crystal, case, theory, remark, electromechanical coupling kt² [%]
wurtzite ZnS with Mg on 4.17% of the cation sites, "stress-free, one quasi-random Zn46Mg2S48 cell", LDA, not checked against measurements, 0.4
wurtzite GaN co-doped with Ca (8.33% of cation sites) and Ti (8.33% of cation sites), "(0001) film, 0% epitaxial strain, one Ga40Ca4Ti4N48 SQS supercell", r²SCAN, not checked against measurements, 3.3
wurtzite GaN with Be on 25% of the cation sites and Ge on 25% of the cation sites, "stress-free, one quasi-random Ga24Be12Ge12N48 cell", PBEsol, not checked against measurements, 0.7
wurtzite GaN with Fe on 4.17% of the cation sites, "stress-free, one quasi-random Ga46Fe2N48 cell", HSE06, not checked against measurements, 1.6
wurtzite AlN co-doped with Ga (4.17% of cation sites) and Gd (4.17% of cation sites), "relaxed lattice parameters and positions (zero stress), one Al44Ga2Gd2N48 SQS, no configurational averaging", r2SCAN+rVV10, this method missed its lab check, 6.8
Ca-doped wurtzite ZnO with Ca on 25% of cation sites, "(0001) film, +2% epitaxial strain, one Zn36Ca12O48 SQS supercell", PBEsol, not checked against measurements, 22.5